DFT results

Within r²SCAN, BaSrPdH4 (Pnma) is found to have a magnetic moment per atom of 0.00 μB per atom. europium hydride chloride (EuHCl) (No. 166) was studied in PBE, where its magnetic moment per atom equals 2.33 μB per atom. CsSc(SeO₄)₂ (No. 164) was studied in HSE06, where its magnetic moment per atom equals 0.00 μB per atom. Within r²SCAN, HfSn₂O₆ (No. 58) is found to have a magnetic moment per atom of 0.00 μB per atom. Within r²SCAN, Li3PdH7 (Cm) is found to have a magnetic moment per atom of 0.00 μB per atom. Cs2NaVI6 (C2/m) was studied in r2SCAN+rVV10 (remark: the magnetic order is undecided), where its magnetic moment per atom equals 0.00 μB per atom. Ga₂SiSe (No. 122) was studied in PBE, where its magnetic moment per atom equals 0.00 μB per atom. SrCdFe2O5 (Cc) was studied in r2SCAN+U, where its magnetic moment per atom equals 0.00 μB per atom. ordered Cs₀.₅Rb₀.₂₅Li₀.₂₅Sn (No. 63) was studied in r²SCAN, where its magnetic moment per atom equals 0.00 μB per atom. potassium molybdate (K₂MoO₄) (No. 12) was studied in PBE, where its magnetic moment per atom equals 0.00 μB per atom. Ra₂ScNbO₆ (No. 225) was studied in r²SCAN, where its magnetic moment per atom equals 0.00 μB per atom. W₅P₄ (No. 87) was studied in PBE, where its magnetic moment per atom equals 0.00 μB per atom. CsCuMnF5 (Imma) was studied in r2SCAN+U, where its magnetic moment per atom equals 0.50 μB per atom. MgFeAs (No. 62) was studied in r²SCAN, where its magnetic moment per atom equals 0.00 μB per atom. NbSeIBr₂ (No. 13) was studied in r²SCAN, where its magnetic moment per atom equals 0.00 μB per atom. europium digermanide (EuGe₂) (No. 164) was studied in r²SCAN, where its magnetic moment per atom equals 0.00 μB per atom.